AgZn2InTe4 [I-4] by an optimally tuned hybrid (PBE-based) -> tuned short-range exact-exchange admixture 32.1 %, Wannier spread Ω of the orbital used for tuning 3.38 Å²